First-principles data

compound, symmetry, case, method, result
AlHf2N, "R-3m, #166", "(10-14) face, terminated by Hf over AlN", r2SCAN meta-GGA, outer atoms move out from slab middle (Hf) -0.26 Å
Sn4AuK3, "Pmmn, #59", "(010) face, terminated by K over Sn", r2SCAN meta-GGA, outer atoms move out from slab middle (K) -0.35 Å
K3HoP2O8, "P2_1/m, #11", "(100) face, terminated by a half-occupied layer of K over O", r2SCAN meta-GGA, outer atoms move out from slab middle (K) -0.22 Å
MoSc6O12, "R-3, #148", "(11-20) face, terminated by Sc over O, O, Sc and O", r2SCAN meta-GGA, outer atoms move out from slab middle (Sc) -0.34 Å
HgGa2Se2, R-3m, "(0001) surface, ending in half a plane of Hg over Se", r2SCAN+rVV10, outer atoms move out from slab middle (Hg) -0.03 Å
palladium(II) selenate (PdSeO4), "C2/c, #15", "(110) face, terminated by a half-occupied layer of Pd over 2 O", r2SCAN meta-GGA, outer atoms move out from slab middle (Pd) -1.30 Å
MnMgBaF7, "P2_1/c, #14", "(010) face, terminated by 2 F over BaF", r2SCAN+U, outer atoms move out from slab middle (F) -0.03 Å
In3Y5, "P6_3/mcm, #193", "(0001) face, terminated by a half-occupied layer of Y over Y3In3", r2SCAN meta-GGA, outer atoms move out from slab middle (Y) -0.07 Å